Simulation summary

| crystal | system | observed | functional | remark | result |
|---|---|---|---|---|---|
| pair of neutral Zn and I atoms in vacuum | lowest electronic state found, head-on collision, by centre-of-mass energy | - | scalar-relativistic ωB97M-V | not checked against measurements | closest-approach distance at 1 eV 1.972 Å; closest-approach distance at 3 eV 1.852 Å; closest-approach distance at 10 eV 1.640 Å; closest-approach distance at 30 eV 1.396 Å; closest-approach distance at 100 eV 1.117 Å; closest-approach distance at 300 eV 0.885 Å |
| hexagonal GaN | As<sub>N</sub> | GaN (P63mc): defect level above the valence band 0.6 eV (for As, donor-like state, approximate value) | DD-RSH-CAM | - | trap level E<sub>t</sub> − E<sub>v</sub> (+/0) 0.99 eV; trap depth E<sub>c</sub> − E<sub>t</sub> (+/0) 2.65 eV |
| pair of neutral Na and Ca atoms in vacuum | lowest electronic state found, classical scattering by the repulsive part of the potential, by centre-of-mass energy | - | scalar-relativistic r²SCAN | not checked against measurements | momentum-transfer cross section at 100 eV 2.95 Å²; momentum-transfer cross section at 300 eV 1.50 Å²; momentum-transfer cross section at 1000 eV 0.688 Å²; momentum-transfer cross section at 3000 eV 0.285 Å² |
| antipolar orthorhombic Pbca Hf<sub>0.5</sub>Zr<sub>0.5</sub>O<sub>2</sub> with a beryllium cation fraction of 3.12% and a compensating oxygen-vacancy concentration of 1.56% of O sites | stress-free, one quasi-random Zr16Hf15BeO63 cell | - | r²SCAN+rVV10 | not checked against measurements | energy relative to the polar orthorhombic Pca2_1 phase -6.7 meV per formula unit |
| cleavage of boron from surface-bound BBB, with B2 and B both staying adsorbed, on tetragonal MoSi<sub>2</sub>(112) terminated by silicon | - | - | r²SCAN+rVV10//rev-vdW-DF2 | not checked against measurements; the surface itself rearranges; an adsorbed atom has sunk below the surface | reaction energy at infinite separation of the adsorbed species 0.27 eV |
| β-Si<sub>3</sub>N<sub>4</sub> | Sr<sub>Si</sub> | - | DFT (r2SCAN) | this charge state isn't settled | d<sub>NN</sub>(Sr–N) at q = +4 2.41 Å; displacement of Sr from the lattice site in charge state +4 2.56 Å; d<sub>NN</sub>(Sr–N) at q = +3 2.41 Å; displacement of Sr from the lattice site in charge state +3 2.49 Å; d<sub>NN</sub>(Sr–N) at q = -1 2.35 Å; displacement of Sr from the lattice site in charge state -1 2.26 Å |
| electron-impact dissociative attachment of W(O)H gas forming WH and O⁻ | - | - | r²SCAN-D4//ωB97X-D3(BJ) | not checked against measurements | thermodynamic threshold (T = 0 K) 5.73 eV |
| the reaction CH3NH2* → CH2NH2* + H* on Ru(10-11) | - | - | optB88-vdW//rev-vdW-DF2 | not checked against measurements | reaction energy at infinite separation of the adsorbed species -0.23 eV |
| cubic GaAs | V<sub>Ga</sub>–As<sub>Ga</sub>, in its lowest form at each charge | - | DFT (r2SCAN) | - | trap level E<sub>t</sub> − E<sub>v</sub> (0/-) 0.17 eV; ∂(ε(0/-1) − E<sub>VBM</sub>)/∂P -5 meV/GPa; d[E<sub>C</sub> − ε(0/-1)]/dP 116 meV/GPa |
| N on O's site in a stack of amorphous SiO<sub>2</sub> between Mo(110) electrodes with 1.8 more O per nm² | 4.7 Å from the electrode's outer plane at interface 1, in the amorphous SiO2, at a site bonded to 2 Si, 8.9×10¹³ per cm² | - | hybrid DFT (HSE06) | one site in one model; includes a wider rearrangement of the stack; not checked against measurements | E^f at E<sub>F</sub> of the metal electrode, vs. N<sub>2</sub> and O<sub>2</sub> molecules 4.01 eV |
| reaction AlH<sub>3</sub>Br* + TaBr<sub>4</sub>* → TaHBr<sub>4</sub>* + AlH<sub>2</sub>Br* on the Al-terminated Al<sub>3</sub>Ta(110) surface | - | - | harmonic transition-state theory on r²SCAN+rVV10//rev-vdW-DF2 | the same calculation in rev-vdW-DF2 missed its lab check on barriers | log10 of the forward rate constant in s⁻¹ at 200 °C, per site at unit coverages 2.2; log10 of the forward rate constant in s⁻¹ at 300 °C, per site at unit coverages 4.1; log10 of the forward rate constant in s⁻¹ at 400 °C, per site at unit coverages 5.5; log10 k<sub>b</sub> (s⁻¹ per site, unit coverages) at 300 °C 5.1 |
| B4 ZnO | As<sub>O</sub>, charge 0, spin 1/2, about Cs symmetry, nucleus: As with 4 Zn at 2.33 to 2.35 Å, part of the defect and with the most spin | - | PBEsol on HSE06 geometries | the isotropic part lacks core polarization; in a test radical the isotropic part was over 25% off the all-electron value | ⁷⁵As isotropic hfcc -17.5 MHz; ⁷⁵As dipolar hyperfine coupling A<sub>dip</sub> (A∥ = A<sub>iso</sub> + 2A_dip) 171 MHz |
| gas-phase dissociative ionization e⁻ + Hf(OiPr)2 → Hf(OiPr)⁺ + OiPr + 2 e⁻ | - | - | ωB97M-V//ωB97X-D3(BJ) | not checked against measurements | thermodynamic threshold (T = 0 K) 11.16 eV |
| a-In–Ga–Zn–O with cation ratio In:Ga:Zn = 5:1:3 | O atom (bonded to 2 In and 2 Zn at 1.99 to 2.23 Å) (the lower in coupling of 2 such), defect-free, quenched sample 4 | - | HSE06 on r²SCAN geometries | such values missed their lab check; a learned potential made the glass; the sign means little, as η is near 1 | C_Q(¹⁷O) -2.87 MHz |
| the reaction CH2OH* → CH2* + OH* on Mo(321) | - | - | harmonic transition-state theory on r²SCAN+rVV10//rev-vdW-DF2 | the same calculation in rev-vdW-DF2 missed its lab check on barriers | log10 k<sub>fwd</sub> (s⁻¹) at 200 °C 10.1; log10 k<sub>fwd</sub> (s⁻¹) at 300 °C 10.6; log10 k<sub>fwd</sub> (s⁻¹) at 400 °C 11.0; log10 k<sub>b</sub> (s⁻¹ per site, unit coverages) at 300 °C -7.7 |
| t-Hf<sub>0.5</sub>Zr<sub>0.5</sub>O<sub>2</sub> (110) slab in vacuum (P42/nmc, 6 cation layers) | indexed on a 3.6 × 3.6 × 5.2 Å cell, Hf and Zr in alternate planes, with 1 × (O replaced by 2 F) on each face per 26 Å² cell | - | HSE06 on r²SCAN+rVV10 geometries | not checked against measurements; it may have no barrier to the lower form; only metastable | surface energy γ (mean of both faces, relative to the crystal and free HF and H2O at 0 K) 0.3 J m-2; excess energy over the bulk monoclinic (P21/c) polymorph and free HF and H<sub>2</sub>O molecules at 0 K 195.5 meV per cation; formation energy of the F-substituted slab from the clean slab and HF with loss of H<sub>2</sub>O, per O replaced by 2 F (negative if favourable) -2.540 eV; absolute value of the vacuum-level discontinuity across the film 0.07 eV; ionization energy shift with respect to the bare film (referenced to the bulk band edge, average of both faces) 0.47 eV |